Q: What does SevenNet-l3i5 (machine-learned potential) give for Zn3CdGa2N2O4 (space group P1, No. 1)?
A: The Hill shear modulus is 49.04 GPa, the Hill-averaged Young's modulus is 130.9 GPa, the ω_max(Γ) of the simulation cell is 669.6 cm⁻¹, the energy relative to the composition-weighted average of Zn2GaNO2 and Cd2GaNO2 in their Cmc21 forms is 6.228 meV/atom, the Poisson's ratio (Voigt–Reuss–Hill average) is 0.335 and the longitudinal wave velocity of the polycrystalline aggregate is 5.835 km s⁻¹.